1. H2(ads) → 2 H(ads) on Mo(110) with 8.0 preadsorbed H atoms per nm², 1.12 nm² cell: r2SCAN+rVV10//rev-vdW-DF2 (remark: the same calculation in rev-vdW-DF2 missed its lab check on clean surfaces' barriers; it may split as it lands) energy barrier for the surface reaction from the adsorbed initial state 0.04 eV
2. CCN(a) → CN(a) + C(a), NiAl(110), Al/Ni termination: rev-vdW-DF2 (remark: this method missed its lab check) energy barrier for the surface reaction from the adsorbed initial state 1.34 eV
3. the reaction SiCl2F* → SiCl2* + F* on Si-terminated hexagonal MoSi2(10-11): RPBE//rev-vdW-DF2 energy barrier for the surface reaction from the adsorbed initial state 0.09 eV
4. SiH2* dissociation to SiH* + H* at the (10-11) surface of ruthenium: optB88-vdW//rev-vdW-DF2 (remark: the same calculation in rev-vdW-DF2 missed its lab check) energy barrier for the surface reaction from the adsorbed initial state 0.04 eV
5. decomposition of adsorbed CCHC(O)CHCC to adsorbed CCHC(O)CHC and adsorbed atomic carbon on the Rh(211) surface: rev-vdW-DF2 (remark: this method missed its lab check) energy barrier for the surface reaction from the adsorbed initial state 1.05 eV
6. dissociation of adsorbed MoO2Br into adsorbed MoOBr and O on Mo/N-terminated β-Mo2N(001): optB88-vdW//rev-vdW-DF2 (remark: the same calculation in rev-vdW-DF2 missed its lab check) energy barrier for the surface reaction from the adsorbed initial state 0.99 eV
7. splitting of chemisorbed CH3CH2CHC into adsorbed CH3CHCHC and a hydrogen adatom on Al-terminated θ-CuAl2(001): optB88-vdW//rev-vdW-DF2 (remark: the same calculation in rev-vdW-DF2 missed its lab check) energy barrier for the surface reaction from the adsorbed initial state 0.89 eV
8. CH2CHCCH2* dissociation to CH2CCHCH* + H* at the (111) surface of iridium: optB88-vdW//rev-vdW-DF2 (remark: the same calculation in rev-vdW-DF2 missed its lab check) energy barrier for the surface reaction from the adsorbed initial state 0.74 eV
9. reaction Sc(Me-amd)2* → Sc(Me-amd)* + Me-amd* on Al/Sc-terminated Al3Sc(111), Me-amd: N,N'-dimethylacetamidinate: RPBE//rev-vdW-DF2 energy barrier for the surface reaction from the adsorbed initial state 1.19 eV
10. reaction SiHOCH(CH2N(CH3)2)(CH3)* → SiOCH(CH2N(CH3)2)(CH3)* + H* on Ni/Si-terminated NiSi(010) (axes b < a < c): optB88-vdW//rev-vdW-DF2 (remark: the same calculation in rev-vdW-DF2 missed its lab check; the surface itself rearranges; the barrier may be too low, as DFT didn't follow the whole path) energy barrier for the surface reaction from the adsorbed initial state 0.68 eV
11. H atom transfer from adsorbed SiH3Br to the Si-terminated C54-TiSi2(111) surface, leaving SiH2Br*: RPBE//rev-vdW-DF2 (remark: a pose with a barely broken bond is lower; the saddle is mainly another motion than the bond's breaking; the reactant is unbound in this method, so this means little) energy barrier for the surface reaction from the adsorbed initial state 0.33 eV
12. C2H5(ads) → CH3CH(ads) + H(ads) on RhAl(110) with mixed Al/Rh termination: r2SCAN+rVV10//rev-vdW-DF2 (remark: the same calculation in rev-vdW-DF2 missed its lab check) energy barrier for the surface reaction from the adsorbed initial state 0.50 eV
13. SiH2SiH2* → 2 SiH2* on Co/Si-terminated CoSi(100): r2SCAN+rVV10//rev-vdW-DF2 (remark: the same calculation in rev-vdW-DF2 missed its lab check; the saddle has no imaginary mode on a rigid slab; the slab's lower magnetic state isn't used) energy barrier for the surface reaction from the adsorbed initial state 0.77 eV
14. reaction Al(N(CH3)2)(iPr-amd)* → Al(iPr-amd)* + N(CH3)2* on Al/Co-terminated CoAl(110), iPr-amd: N,N'-diisopropylacetamidinate: optB88-vdW//rev-vdW-DF2 (remark: the same calculation in rev-vdW-DF2 missed its lab check) energy barrier for the surface reaction from the adsorbed initial state 0.76 eV
15. CH2CHC(ads) → CH2(ads) + CHC(ads) on PtSi(011) with Si termination, axes b < a < c: RPBE//rev-vdW-DF2 energy barrier for the surface reaction from the adsorbed initial state 1.44 eV
16. Ru(OH)* → Ru* + OH* step on aluminum-terminated RuAl(100): rev-vdW-DF2 (remark: this method missed its lab check) energy barrier for the surface reaction from the adsorbed initial state 0.21 eV
17. the reaction CH2C(CH2)NH2* → CH2C(CH2)NH* + H* on Ni-terminated δ-Ni2Si(100) (axes b < a < c): r2SCAN+rVV10//rev-vdW-DF2 (remark: the same calculation in rev-vdW-DF2 missed its lab check) energy barrier for the surface reaction from the adsorbed initial state 1.36 eV
18. SiI2(CH3)2* dissociation to SiI(CH3)2* + I* at the (111) surface of copper: optB88-vdW//rev-vdW-DF2 (remark: the same calculation in rev-vdW-DF2 missed its lab check) energy barrier for the surface reaction from the adsorbed initial state 0.48 eV, TS energy vs. gas-phase reactant -0.37 eV
19. reaction cyclo[CH2CH2CH2CHCH]* → cyclo[CH2CH2CHCHCH]* + H* on N-terminated ε-TaN(10-11): RPBE//rev-vdW-DF2 energy barrier for the surface reaction from the adsorbed initial state 0.74 eV, TS energy vs. gas-phase reactant 0.03 eV